Calculated properties

GaBPSb in P3m1, No. 156, biaxially strained by +1.6% in the (10$\bar{1}$0) plane | PET-MAD-S 1.6 (machine-learned potential) | mean atomic volume: 20 Å^3/atom
Hf2Nb2CrC5 in R3m | SevenNet-l3i5 (machine-learned potential) | K$_0$: 256 GPa
Ti$_2$ZrPb$_3$O$_9$ in P4mm, No. 99 | SevenNet-l3i5 (machine-learned potential) | mean atomic volume: 15 Å^3/atom
HfZrTi2O8 in C222, +1.6% uniaxial strain along [001] | MACE-MPA-0 (machine-learned potential) | strain energy per atom: 1.547 meV/atom | uniaxial stress (+ tensile, − compressive): 2.346 GPa
AlCu in Pm$\bar{3}$m, No. 221, using the NiAl cell parameters | PBE (remark: doubtful) | elastic stiffness constant C$_{11}$: 176.3 GPa
MoSi2-type Au2Al in I4/mmm, at 4 GPa | SevenNet-0 (machine-learned potential) | frequency of the lowest Γ-point optical mode (negative values denote imaginary frequencies): 54.53 cm-1
Nb$_2$NiPb$_2$O$_8$ in P2$_1$/m, No. 11 | r2SCAN | total magnetic moment per atom: 0.2 μB/atom
Al$_2$NiPt in P2$_1$, No. 4, biaxially strained by +0.8% in the (010) plane | PBEsol (remark: doubtful) | D(E) averaged from about 0.2 eV below to about 0.2 eV above E$_F$: 0.224 states/eV per atom